Calculated properties

We ran r2SCAN+rVV10 on the reaction SiCl4 → SiCl3* + Cl* on amorphous HfO2 with 6.7 OH/nm² (slab cell with a surface area of 1.19 nm²) (remark: one patch of a glass that a learned potential made) and found that its Si-O distance at the transition state (a bond that the reaction forms) is 1.74 Å, its Cl-Hf distance at the transition state (a bond that the reaction forms) is 2.64 Å, its Si-Cl distance at the transition state (a bond that the reaction breaks) is 3.18 Å and its lower bound on the transition state's imaginary frequency is 56 cm-1.
When the reaction C6H15Si* + H2O → C6H16OSi + H* at a full inhibitor layer of butyl(dimethylamino)dimethylsilane (bound by SiMe2(nBu)(NMe2) + H* → SiC6H15* + C2H7N; 2.1 per nm²) on amorphous SiO2 with 4.1 OH/nm² (slab cell with a surface area of 1.45 nm²) is calculated with r2SCAN+rVV10 (remark: one patch of a glass that a learned potential made; the slab has a lower form), the Si-O distance at the transition state (a bond that the reaction forms) is 1.83 Å, the H-O distance at the transition state (a bond that the reaction forms) is 2.14 Å, the O-H distance at the transition state (a bond that the reaction breaks) is 0.98 Å, the Si-O distance at the transition state (a bond that the reaction breaks) is 2.48 Å, the lower bound on the transition state's imaginary frequency is 89 cm-1 and the zero-point correction to the transition-state energy (relative to the separated reactants) is 0.12 eV.